Computed values

[HSE06+D3] C₃₄H₅₄S₂ (P-1, triclinic): calculated band-gap energy = 3.6 eV
[PBEsol] CoAuAgSn2 (P3m1), spins alternating (10-10) planes: volume = 19 Å^3/atom
[PET-OMat-S (machine-learned potential)] C₂MgNi (P4/nmm, tetragonal) (remark: without LO-TO splitting): ω_max(Γ) = 1475 cm-1
[PBEsol] N₂PbSiV₄ (P2/m, monoclinic) (remark: without LO-TO splitting): ω_max(Γ) = 701 cm-1
[HSE06+BSE] LiLuS₂ (R-3m, rhombohedral), biaxially strained by -1.5% in the (0001) plane (remark: doubtful): EB of the lowest-lying direct exciton = 0.466 eV, EX (lowest bright state) = 3.649 eV, BSE refractive index at 589 nm = 2.648
[PBEsol] O₈Sr₆Ta (Fm-3m, cubic): average DOS within approximately ±0.4 eV of the Fermi level = 0.310 states/eV per atom
[MS-PBEl] B₂Fe₃Pu (P6/mmm, hexagonal) (remark: doubtful): average DOS within approximately ±0.2 eV of the Fermi level = 1.266 states/eV per atom, spin polarization around the Fermi energy = 71.92 %, maximum local spin moment = 4.635 μ_B
[r²SCAN] B₄NbTi₃ (R-3m, rhombohedral): average DOS within approximately ±0.2 eV of the Fermi level = 0.472 states/eV per atom
[r²SCAN] Al₃CoNi₃Pt (Amm2, orthorhombic): volume = 12 Å^3/atom
[optPBE-vdW] AlFeMnRu (F-43m, cubic) (remark: not the ground state): average DOS within approximately ±0.2 eV of the Fermi level = 0.353 states/eV per atom, mean Fermi velocity ⟨vF⟩ = 2.045 10⁵ m/s, spin polarization around the Fermi energy = 75.38 %, G_Hill = 115.2 GPa, E_Hill = 288.1 GPa, C11 = 301.1 GPa
[r²SCAN] AsGaInP (Pmm2, orthorhombic), at 2 GPa: volume = 24 Å^3/atom
[WC] PbCa3O4 (Pm-3m): volume = 15 Å^3/atom